First-principles data

In2SbAs in No. 122 by r2SCAN+rVV10 -> incompressibility K 52.0 GPa
Ba2ZrGeO6 in Fm-3m by r2SCAN -> incompressibility K 175 GPa
Y3Si2O6Cl5 in No. 12 by r2SCAN -> incompressibility K 58.0 GPa
InGaHfF6 in No. 5 by r2SCAN -> incompressibility K 8.3 GPa
Pd9Cu2Au in No. 123 by r2SCAN -> incompressibility K 177 GPa
LaCO in No. 12 by r2SCAN -> incompressibility K 88.7 GPa
ammonium tetrafluorogallate in No. 140 by r2SCAN+rVV10 -> incompressibility K 54.5 GPa
BaMgSiS4 in No. 11 by r2SCAN -> incompressibility K 35.4 GPa